According to r²SCAN, MnCoNi2 intermetallic (I4/mmm, tetragonal) has a density of states within about 0.2 eV of the Fermi energy of 0.797 states/eV per atom, an average v_F of 3.143 10⁵ m/s, a spin polarization near E_F of -47.58 % and a highest spin moment of any atom of 3.372 Bohr magnetons. At the MACE-MPA-0+D3(BJ) (machine-learned potential) level, ordered Sr0.5Ca2.5Ga2P4 (C2, monoclinic) shows a transverse acoustic velocity v_T in polycrystalline form of 3.091 km s⁻¹ and a Debye temperature from elastic wave velocities of 364.9 K. According to r²SCAN, a Mn atom occupying a Ti lattice site in B11 TiAg (P4/nmm, tetragonal) (substitution level 1/16) has an a-axis lattice constant of 2.881 Å, a lattice parameter c of 8.233 Å, a mean distance between the dopant and its 12 nearest neighbours of 2.855 Å and a change in average atomic volume of -0.319 %. At the HSE06 level, NaSbSeS (P2/m, monoclinic) shows an average volume per atom of 24.2 Å³/atom. At the LDA level, L10 CoNi (P4/mmm) (remark: doubtful: it includes the strain energy of another functional's geometry) shows an enthalpy of mixing ΔH_mix with respect to pure Fm-3m nickel and Fm-3m cobalt of -4.370 meV atom⁻¹. According to r²SCAN, a Fe atom occupying a vanadium lattice site in V2GaC MAX phase (substitution level 1/16) has a density of states within about 0.4 eV of the Fermi energy of 0.556 states/eV per atom, a spin polarization near E_F of -2.65 % and a highest spin moment of any atom of 2.479 Bohr magnetons. At the HSE06+D3 level, a sheet of MgMn2O8 (P-3m1) (1 layer) shows an E_vac − E_CBM of 6.28 eV. According to GGA-PBEsol, the copper molybdenum nitride CuMo7N8 (P3m1, trigonal) (near configuration) has a density of states within about 0.4 eV of the Fermi energy of 0.393 states/eV per atom and a defect pairing energy (negative when pairing is favourable) of -0.293 eV. According to r²SCAN, a neutral In vacancy (next to 6 Ag and 2 In) in Sr3Ag8In3 intermetallic (C2/m, monoclinic) (cell size N_atoms = 28) has an average outward displacement of the defect's nearest neighbors of -0.009 Å and a largest displacement of a host atom of 0.091 Å. According to r²SCAN50, rhombohedral In2O3 has a calculated largest spacing between adjacent energy levels near the Fermi level of 6.073 eV and a calculated E_LUMO − E_HOMO of 6.073 eV. In the lab, it shows a band gap of 3.0 eV (corundum type, approximate). According to r²SCAN+SOC, Pd substituting for Rh (site 1 of 2) in RuRh4Pt7 (P-3m1) (25% Pd) has a density of states within about 0.4 eV of the Fermi energy of 1.383 states/eV per atom. At the LDA level, AgRhAl4Cu4 intermetallic (P4/m, tetragonal) shows a density of states within about 0.4 eV of the Fermi energy of 0.228 states/eV per atom. According to vdW-DF-cx, a Pb atom occupying a Bi lattice site in ZrPd6Bi intermetallic (P4/mmm, tetragonal) (substitution level 1/4) has a density of states within about 0.4 eV of the Fermi energy of 0.387 states/eV per atom. At the r²SCAN+D4 level, tetragonal CeC2(110) surface (I4/mmm, tetragonal) (slab thickness = 7.9 Å) (remark: doubtful: the average over energy may be far from the value at the Fermi level itself, and can even change the other way) shows a density of states within about 0.2 eV of the Fermi energy of 1.713 states/eV per atom. According to r²SCAN+rVV10, Co2WSiGe (Cmcm, orthorhombic) has an average volume per atom of 12.6 Å³/atom. At the HSE06 level, a neutral Ge vacancy (next to 2 Ge and 2 Sn) in ordered Sn0.4Ge0.6 (I4_1, tetragonal) (cell size N_atoms = 30) shows a density of states within about 0.4 eV of the Fermi energy of 0.150 states/eV per atom. According to MS0, the (110) surface of Al2AsBi (I-42d) (4.3 Å film) has an ionization potential of 5.32 eV. At the optB86b-vdW level, a neutral Y-on-Ir antisite in Y2VIr3 intermetallic (R-3m, rhombohedral) (supercell size: 24 atoms, reference: pure elements) (remark: doubtful: it includes the strain energy of another functional's geometry) shows a formation energy of 3.24 eV. According to PBEsol+DMFT, ZrTiVSe6 (Cm) has a calculated bandgap energy of 0.00 eV. According to r²SCAN+D3(BJ)-ATM, La substituting for K in KNbO3 (Pm) (1 in 6) (remark: doubtful) has a substitutional energy of -3.28 eV. At the GGA-PBEsol level, an Al atom occupying a Sn lattice site in AuSnBi intermetallic (P3m1, trigonal) (substitution level 1/9) shows a substitutional energy of 0.21 eV. According to r²SCAN, a Se atom occupying a Ga lattice site in TlSe-type In0.5Ga0.5Te (substitution level 1/8) has an a-axis lattice constant of 8.506 Å, a lattice parameter c of 6.854 Å, a mean distance between the dopant and its 4 nearest neighbours of 2.834 Å and a change in average atomic volume of 0.078 %. At the r²SCAN level, a Na atom occupying a Ca lattice site (14-fold site) in Ca2PdAu3In2 intermetallic (P3m1, trigonal) (substitution level 1/8) shows an a-axis lattice constant of 4.694 Å, a lattice parameter c of 9.085 Å, a mean distance between the dopant and its 14 nearest neighbours of 3.235 Å and a change in average atomic volume of -0.504 %. At the HSE06+SOC level, a sheet of Mo2SSeTe2 (remark: doubtful) shows an E_vac − E_CBM of 3.73 eV.